Li and Hf co-doped wurtzite AlN (8.33% and 16.7% of cation sites, respectively), stress-free, one quasi-random Al36Hf8Li4N48 cell, uniform polarization reversal through the layered hexagonal structure | LDA (remark: the same calculation in r2SCAN+rVV10 missed its lab check; real films switch at far lower fields) | forward intrinsic coercive field (maximum-slope estimate from the switching path) 10.5 MV/cm | intrinsic switching field from the maximum slope of the energy path, backward 11.8 MV/cm
wurtzite AlN with Ca on 16.7% of the cation sites and Si on 16.7% of the cation sites, (0001) film at +3% biaxial strain, one quasi-random Al32Ca8Si8N48 cell, uniform polarization reversal through the layered hexagonal structure | LDA (remark: the same calculation in r2SCAN+rVV10 missed its lab check; real films switch at far lower fields) | forward intrinsic coercive field (maximum-slope estimate from the switching path) 27.4 MV/cm | intrinsic switching field from the maximum slope of the energy path, backward 27.0 MV/cm
wurtzite Al0.75Sc0.25N with P on 2.08% of the anion sites, stress-free, one quasi-random Al36Sc12PN47 cell, uniform polarization reversal through the layered hexagonal structure | r2SCAN+rVV10 (remark: this method missed its lab check; real films switch at far lower fields) | forward intrinsic coercive field (maximum-slope estimate from the switching path) 19.2 MV/cm | intrinsic switching field from the maximum slope of the energy path, backward 18.6 MV/cm
wurtzite Zn0.67Mg0.33O with S on 8.33% of the anion sites, stress-free, one quasi-random Zn32Mg16O44S4 cell, uniform polarization reversal through the layered hexagonal structure | PBEsol (remark: the same calculation in r2SCAN+rVV10 missed its lab check; real films switch at far lower fields) | forward intrinsic coercive field (maximum-slope estimate from the switching path) 15.3 MV/cm | intrinsic switching field from the maximum slope of the energy path, backward 14.3 MV/cm
polar Pca2₁ phase of Hf0.5Zr0.5O2 with 6.25 cat.% Y and 3.12 cat.% W, stress-free, one quasi-random Zr15Hf14Y2WO64 cell, uniform polarization reversal with oxygen crossing the cation planes, through Pbcm | LDA (remark: the same calculation in r2SCAN+rVV10 missed its lab check; real films switch at far lower fields) | forward intrinsic coercive field (maximum-slope estimate from the switching path) 16.6 MV/cm | intrinsic switching field from the maximum slope of the energy path, backward 16.5 MV/cm
polar orthorhombic (Pca21) HfO2 with Er on 6.25% of the cation sites and compensating vacancies on 1.56% of the O sites, (111) film at +2% biaxial strain, one quasi-random Hf30Er2O63 cell, uniform polarization reversal with the polar and spacer layers swapping roles | r2SCAN+rVV10 (remark: this method missed its lab check; another path to the same state is lower; real films switch at far lower fields) | forward intrinsic coercive field (maximum-slope estimate from the switching path) 15.7 MV/cm | intrinsic switching field from the maximum slope of the energy path, backward 13.7 MV/cm
Pca2₁ Hf0.5Zr0.5O2 with 6.25% Eu on cation sites, compensated by vacancies on 1.56% of O sites, stress-free, one quasi-random Hf15Zr15Eu2O63 cell, uniform polarization reversal through the tetragonal structure | r2SCAN (remark: the same calculation in r2SCAN+rVV10 missed its lab check; the tetragonal structure is distorted; real films switch at far lower fields) | forward intrinsic coercive field (maximum-slope estimate from the switching path) 11.9 MV/cm | intrinsic switching field from the maximum slope of the energy path, backward 7.6 MV/cm
Mg and Zr co-doped wurtzite AlN (8.33% and 8.33% of cation sites, respectively), (0001) film at -2% biaxial strain, one quasi-random Al40Mg4Zr4N48 cell, uniform polarization reversal through the layered hexagonal structure | LDA (remark: the same calculation in r2SCAN+rVV10 missed its lab check; real films switch at far lower fields) | forward intrinsic coercive field (maximum-slope estimate from the switching path) 36.4 MV/cm | intrinsic switching field from the maximum slope of the energy path, backward 35.9 MV/cm
Zn and Ge co-doped wurtzite AlN (8.33% and 8.33% of cation sites, respectively), stress-free, one quasi-random Al40Zn4Ge4N48 cell, uniform polarization reversal through the layered hexagonal structure | LDA (remark: the same calculation in r2SCAN+rVV10 missed its lab check; real films switch at far lower fields) | forward intrinsic coercive field (maximum-slope estimate from the switching path) 30.0 MV/cm | intrinsic switching field from the maximum slope of the energy path, backward 30.5 MV/cm
Zn and Ge co-doped wurtzite GaN (4.17% and 4.17% of cation sites, respectively), stress-free, one quasi-random Ga44Zn2Ge2N48 cell, uniform polarization reversal through the layered hexagonal structure | PBEsol (remark: the same calculation in r2SCAN+rVV10 missed its lab check; real films switch at far lower fields) | forward intrinsic coercive field (maximum-slope estimate from the switching path) 38.7 MV/cm | intrinsic switching field from the maximum slope of the energy path, backward 38.8 MV/cm
polar Pca2₁ phase of Hf0.5Zr0.5O2 with 3.12 cat.% Sr and 3.12 cat.% W, stress-free, one quasi-random Hf15Zr15SrWO64 cell, uniform polarization reversal with oxygen crossing the cation planes, through Pbcm | LDA (remark: the same calculation in r2SCAN+rVV10 missed its lab check; real films switch at far lower fields) | forward intrinsic coercive field (maximum-slope estimate from the switching path) 16.7 MV/cm | intrinsic switching field from the maximum slope of the energy path, backward 18.6 MV/cm
polar Pca2₁ phase of Hf0.5Zr0.5O2 with 3.12 cat.% Mg and 6.25 cat.% Ta, stress-free, one quasi-random Zr15Hf14Ta2MgO64 cell, uniform polarization reversal through the tetragonal structure | r2SCAN (remark: the same calculation in r2SCAN+rVV10 missed its lab check; real films switch at far lower fields) | forward intrinsic coercive field (maximum-slope estimate from the switching path) 11.7 MV/cm | intrinsic switching field from the maximum slope of the energy path, backward 13.0 MV/cm
Pca2₁ ZrO2 with 6.25% Nd on cation sites, compensated by vacancies on 1.56% of O sites, (111) film at 0% biaxial strain, one quasi-random Zr30Nd2O63 cell, uniform polarization reversal through the tetragonal structure | r2SCAN+rVV10 (remark: this method missed its lab check; real films switch at far lower fields) | forward intrinsic coercive field (maximum-slope estimate from the switching path) 7.1 MV/cm | intrinsic switching field from the maximum slope of the energy path, backward 11.2 MV/cm
polar orthorhombic (Pca21) HfO2 with Y on 12.5% of the cation sites and compensating vacancies on 3.12% of the O sites, with the dopants filling adjacent cation planes in turn, normal to the polar phase's c axis, stress-free, Hf28Y4O62 cell, uniform polarization reversal through the tetragonal structure | r2SCAN+rVV10 (remark: this method missed its lab check; a more distorted form of the stress-free polar phase is lower; real films switch at far lower fields) | forward intrinsic coercive field (maximum-slope estimate from the switching path) 10.5 MV/cm | intrinsic switching field from the maximum slope of the energy path, backward 6.5 MV/cm
Pca2₁ HfO2 with 12.5% Tm on cation sites, compensated by vacancies on 3.12% of O sites, stress-free, one quasi-random Hf28Tm4O62 cell, uniform polarization reversal with oxygen crossing the cation planes, through Pbcm | PBEsol (remark: the same calculation in r2SCAN+rVV10 missed its lab check; real films switch at far lower fields) | forward intrinsic coercive field (maximum-slope estimate from the switching path) 25.8 MV/cm | intrinsic switching field from the maximum slope of the energy path, backward 29.7 MV/cm
polar orthorhombic (Pca21) Hf0.5Zr0.5O2 with Be on 3.12% of the cation sites and compensating vacancies on 1.56% of the O sites, (111) film at -2% biaxial strain, one quasi-random Zr16Hf15BeO63 cell, uniform polarization reversal with oxygen crossing the cation planes, through Pbcm | PBEsol (remark: the same calculation in r2SCAN+rVV10 missed its lab check; real films switch at far lower fields) | forward intrinsic coercive field (maximum-slope estimate from the switching path) 15.5 MV/cm | intrinsic switching field from the maximum slope of the energy path, backward 17.0 MV/cm
polar orthorhombic (Pca21) Hf0.5Zr0.5O2 with Ce on 12.5% of the cation sites, (001) film at -2% biaxial strain, one quasi-random Hf14Zr14Ce4O64 cell, uniform polarization reversal through the tetragonal structure | r2SCAN+rVV10 (remark: this method missed its lab check; real films switch at far lower fields) | forward intrinsic coercive field (maximum-slope estimate from the switching path) 10.7 MV/cm | intrinsic switching field from the maximum slope of the energy path, backward 9.7 MV/cm
polar orthorhombic (Pca21) ZrO2 with Er on 6.25% of the cation sites and compensating vacancies on 1.56% of the O sites, (001) film at +2% biaxial strain, one quasi-random Zr30Er2O63 cell, uniform polarization reversal with oxygen crossing the cation planes, through Pbcm | r2SCAN+rVV10 (remark: this method missed its lab check; real films switch at far lower fields) | forward intrinsic coercive field (maximum-slope estimate from the switching path) 14.7 MV/cm | intrinsic switching field from the maximum slope of the energy path, backward 13.9 MV/cm
polar orthorhombic (Pca21) ZrO2 with Ba on 6.25% of the cation sites and Nb on 12.5% of the cation sites, stress-free, one quasi-random Zr26Nb4Ba2O64 cell, uniform polarization reversal through the tetragonal structure | LDA (remark: the same calculation in r2SCAN+rVV10 missed its lab check; real films switch at far lower fields) | forward intrinsic coercive field (maximum-slope estimate from the switching path) 11.3 MV/cm | intrinsic switching field from the maximum slope of the energy path, backward 11.4 MV/cm
polar orthorhombic (Pca21) ZrO2 with Sr on 3.12% of the cation sites, compensating vacancies on 1.56% of the O sites and uncompensated vacancies on 3.12% of the O sites, stress-free, one quasi-random Zr31SrO61 cell, uniform polarization reversal with the polar and spacer layers swapping roles | r2SCAN (remark: the same calculation in r2SCAN+rVV10 missed its lab check; real films switch at far lower fields) | forward intrinsic coercive field (maximum-slope estimate from the switching path) 7.7 MV/cm | intrinsic switching field from the maximum slope of the energy path, backward 3.9 MV/cm
Pca2₁ Hf0.5Zr0.5O2 with 3.12% Zn on cation sites, compensated by vacancies on 1.56% of O sites, (001) film at 0% biaxial strain, one quasi-random Zr16Hf15ZnO63 cell, uniform polarization reversal with the polar and spacer layers swapping roles | LDA (remark: the same calculation in r2SCAN+rVV10 missed its lab check; real films switch at far lower fields) | forward intrinsic coercive field (maximum-slope estimate from the switching path) 11.0 MV/cm | intrinsic switching field from the maximum slope of the energy path, backward 9.2 MV/cm
ZrO2:(V,N) in the polar Pca2₁ phase, 3.12% cation-site V and 1.56% anion-site N, stress-free, one quasi-random Zr31VO63N cell, uniform polarization reversal with the polar and spacer layers swapping roles | LDA (remark: the same calculation in r2SCAN+rVV10 missed its lab check; real films switch at far lower fields) | forward intrinsic coercive field (maximum-slope estimate from the switching path) 9.7 MV/cm | intrinsic switching field from the maximum slope of the energy path, backward 8.3 MV/cm
ZrO2 (Pca2₁) doped with Ce at 6.25% of the cation sublattice, (111) film at +1% biaxial strain, one quasi-random Zr30Ce2O64 cell, uniform polarization reversal with the polar and spacer layers swapping roles | LDA (remark: the same calculation in r2SCAN+rVV10 missed its lab check; real films switch at far lower fields) | forward intrinsic coercive field (maximum-slope estimate from the switching path) 7.5 MV/cm | intrinsic switching field from the maximum slope of the energy path, backward 7.6 MV/cm
polar orthorhombic (Pca21) ZrO2 with Ge on 6.25% of the cation sites and Sn on 6.25% of the cation sites, stress-free, one quasi-random Zr28Ge2Sn2O64 cell, uniform polarization reversal through the tetragonal structure | PBEsol (remark: the same calculation in r2SCAN+rVV10 missed its lab check; real films switch at far lower fields) | forward intrinsic coercive field (maximum-slope estimate from the switching path) 9.9 MV/cm | intrinsic switching field from the maximum slope of the energy path, backward 6.7 MV/cm